First-principles data

| crystal | symmetry | experiment | functional | rigidity modulus [GPa] | elastic modulus [GPa] | Poisson's coefficient ν | crystal density [g/cm³] | bulk modulus [GPa] | universal anisotropy index A^U |
|---|---|---|---|---|---|---|---|---|---|
| AgBi2IrO6 | #146 | - | r2SCAN | 20.6 | 57.4 | 0.39 | 9.50 | 71.1 | 1.7 |
| Ge4IrLa2Rh3 | #115 | - | r2SCAN | 74.2 | 187 | 0.26 | 9.50 | 128 | 0.36 |
| NiAu2Zn2 | C2/m | - | r2SCAN | 28.3 | 79.7 | 0.41 | 13.3 | 146 | 3.5 |
| Ag5Ca2Ga2 | #123 | - | r2SCAN | 11.3 | 31.9 | 0.42 | 6.83 | 63.9 | 2.0 |
| C15 CaPt2 | Fd-3m | - | r2SCAN | 64.3 | 169 | 0.31 | 12.8 | 148 | 0.24 |
| CaO10V4 | #25 | - | r²SCAN+U | 35.7 | 89.6 | 0.26 | 3.45 | 41.6 | 2.6 |
| AlGa2Sr2 | #12 | - | r2SCAN | 27.1 | 66.0 | 0.22 | 4.00 | 38.0 | 0.41 |
| CrGa5Hf | #123 | - | r2SCAN | 51.4 | 131 | 0.27 | 8.22 | 96.6 | 0.42 |
| La3RhTe2 | I4/mmm | - | r²SCAN+rVV10 | 27.2 | 70.1 | 0.29 | 6.73 | 55.3 | 1.5 |
| CuMo2O8Y | #1 | - | r2SCAN | 44.9 | 116 | 0.29 | 5.16 | 81.5 | 1.8 |
| Ge4Hf5 | #62 | - | r2SCAN | 80.0 | 201 | 0.26 | 11.7 | 137 | 0.18 |
| InTe8Zr4 | #166 | - | r²SCAN+rVV10 | 20.5 | 47.7 | 0.16 | 5.87 | 20.4 | 1.5 |
| C12H14N2S6 | #2 | - | r²SCAN+rVV10 | 5.9 | 15.3 | 0.30 | 1.67 | 11.9 | 2.5 |
| Rh4Zn2GaSn | P4/mmm | - | r2SCAN | 90.3 | 235 | 0.30 | 10.7 | 200 | 0.09 |
| Ba4Ge2MgN6 | #70 | - | r2SCAN | 27.9 | 74.3 | 0.33 | 5.54 | 73.6 | 2.1 |
| 4H-ZnS | P63mc | ZnS (cubic, F-43m): shear modulus = 33 GPa (polycrystal, 293 K), bulk modulus = 77.1 GPa; ZnS (phase not stated): Young's modulus = 74 GPa; ZnS (sphalerite, F-43m): Poisson's ratio = 0.31; ZnS (α, hexagonal, P63mc): density = 3.98 g/cm³ | r2SCAN | 35.6 | 92.7 | 0.30 | 4.13 | 78.4 | 0.18 |
| Au2InY2 | #127 | - | r2SCAN | 35.6 | 94.3 | 0.32 | 9.74 | 89.1 | 0.44 |
| AgDyTe2 | #113 | density = 7.5 g/cm³ (tetragonal, AgGdTe2 type, X-ray) | r²SCAN+rVV10 | 23.8 | 61.3 | 0.29 | 7.52 | 48.2 | 0.77 |
| GeAs | I4mm | density = 6.1 g/cm³ (tetragonal high-pressure phase (distorted NaCl), quenched, X-ray density) | r2SCAN | 42.9 | 107 | 0.25 | 6.01 | 70.0 | 2.3 |
| Hf3Si2 | #127 | density = 10.92 g/cm³ (U3Si2 type) | r2SCAN | 105 | 256 | 0.22 | 11 | 149 | 0.32 |
| NbPt6Sc | #123 | - | r2SCAN | 114 | 295 | 0.30 | 17.3 | 243 | 0.23 |
| NbV2Mo3 | P4/mmm | - | r2SCAN | 63.7 | 175 | 0.37 | 8.85 | 232 | 1.5 |
| HfZr3Ti | Cmcm | - | r2SCAN | 43.5 | 114 | 0.31 | 7.59 | 101 | 0.83 |
| SnSr2 | #62 | density = 4.29 g/cm³ (NiSiTi type, X-ray diffraction) | r2SCAN | 16.1 | 40.3 | 0.25 | 4.25 | 26.1 | 0.36 |